| Formula | Symmetry | System | Method | Surface energy per unit area [J m⁻²] |
|---|---|---|---|---|
| Fe3B4 (010) | Immm | 4.4 Å film | PBEsol | 3.1 |
| ZrNi2In5 (100) | I4/mmm | 10.8 Å film | r²SCAN | 1.1 |